ScAlGa₂Nb₄O₁₆ (P1, No. 1)
functional: DFT (r2SCAN)
remark: doubtful
hole mass (harmonic mean over directions): 1.916 m_e